Computed values

AlN, Li-for-Al substitution neighboring a missing N atom, q = +2, S = 1/2, approximate Cs symmetry / HSE06 / net spin on all the Al atoms 0.00 electrons / net spin on all the Li atoms 0.03 electrons / net spin on all the N atoms 0.97 electrons